r²SCAN run on Hf5Zr2Co2Pd [P4/mbm] finished: electric field gradient (EFG) Vzz at zirconium nuclei = 5.48 ×10²¹ V/m², zirconium electric field gradient (EFG) asymmetry parameter = 0.22, modulus of the zirconium nuclear quadrupole coupling e²Qq/h = 23.3 MHz, highest Zr NQR frequency = 6.93 MHz, electric field gradient (EFG) Vzz at cobalt nuclei = 8.24 ×10²¹ V/m², cobalt electric field gradient (EFG) asymmetry parameter = 0.22
r²SCAN run on tetragonal ZnAg2Ba2O2Se2 [I4/mmm] finished: electric field gradient (EFG) Vzz at zinc nuclei = 13.3 ×10²¹ V/m², zinc electric field gradient (EFG) asymmetry parameter = 0.00, modulus of the zinc nuclear quadrupole coupling e²Qq/h = 39.2 MHz, highest Zn NQR frequency = 11.8 MHz, electric field gradient (EFG) Vzz at oxygen nuclei = 8.10 ×10²¹ V/m², oxygen electric field gradient (EFG) asymmetry parameter = 0.42
r²SCAN+rVV10 run on rhombohedral SrK3Rb3I8 [R-3m] finished: electric field gradient (EFG) Vzz at rubidium nuclei = -1.25 ×10²¹ V/m², rubidium electric field gradient (EFG) asymmetry parameter = 0.56, modulus of the rubidium nuclear quadrupole coupling e²Qq/h = 4.03 MHz, highest Rb NQR frequency = 2.12 MHz, electric field gradient (EFG) Vzz at potassium nuclei = 0.36 ×10²¹ V/m², potassium electric field gradient (EFG) asymmetry parameter = 0.52
r²SCAN run on hexagonal Pb3RaO4 [P-62c] finished: electric field gradient (EFG) Vzz at radium nuclei = -13.7 ×10²¹ V/m², radium electric field gradient (EFG) asymmetry parameter = 0.00, electric field gradient (EFG) Vzz at lead nuclei = -42.8 ×10²¹ V/m², lead electric field gradient (EFG) asymmetry parameter = 0.50